DFT results

At the rev-vdW-DF2 level, free-standing 2H-WSe<sub>2</sub> monolayer with an adsorbed K atom (remark: depends on the cell's size; not checked against measurements) shows a binding energy of the free neutral atom to the sheet (positive if bound) of 1.08 eV.
According to hybrid DFT (HSE06), an adatom of Cu on free-standing monolayer 2H-MoS2 (remark: not checked against measurements) has a binding energy of the free neutral atom to the sheet (positive if bound) of 0.96 eV.